{"formula": "C_Si near the SiO2/4H-SiC heterointerface, model 3 with both polar faces", "case": "5.1 Å into the amorphous SiO2 from interface 1, the Si face, (0001), of 4H-SiC against SiO2, at a site bonded to 4 O", "xc": "HSE", "remark": "one site in one model; shallow levels aren't counted", "energetically favored charge state across the whole 4H-SiC bandgap [e]": 0.00}